Calculated properties

We ran PBE on ordered Hf0.75Zr0.25O2 (space group P1, No. 1) (biaxially strained by -0.75% in the (001) plane) and found that its calculated lowest direct bandgap is 4.342 eV. We ran HSE06 on GeHfO4 (space group Cmmm, No. 65) and found that its calculated VBM–CBM gap is 3.36 eV. When In2AlP3 (space group I-4m2, No. 119) (keeping the In2AlAs3 lattice) is calculated with HSE03, the calculated lowest direct bandgap is 1.031 eV. We ran PBE on Cu2In5 (space group I4/mmm, No. 139) (at a pressure of 8 GPa) and found that its a is 3.093 angstrom, its unit-cell edge length c is 28.40 angstrom, its D_calc is 8.572 g/cc, its mean distance to the closest neighbouring atom is 2.869 angstrom, its min. In–1NN distance is 2.780 angstrom and its longest In bond length in the first coordination shell is 3.281 angstrom. We ran r2SCAN on CdZnTe2 (space group P3m1) (+1% biaxial strain in the (0001) plane) and found that its harmonic average of the effective mass of holes over crystal directions is 0.257 m₀, its strain-induced change in total energy is 1.437 meV/atom and its mean biaxial stress (tension positive) is 0.798 GPa. We ran r2SCAN on AgCuPdSb (space group F-43m, No. 216) and found that its D_calc is 9.871 g/cc, its mean distance to the closest neighbouring atom is 2.795 angstrom, its a is 6.454 angstrom and its mean bond length between the Sb site and its 8 nearest neighbours is 2.795 angstrom. We ran TPSS on NaAs (space group P212121) and found that its harmonic average of the effective mass of holes over crystal directions is 0.631 m₀. We ran PBE on RuPd2NiGe2 (space group P-4m2, No. 115) and found that its a is 3.695 angstrom, its unit-cell edge length c is 6.475 angstrom, its D_calc is 9.727 g/cc and its mean distance to the closest neighbouring atom is 2.454 angstrom.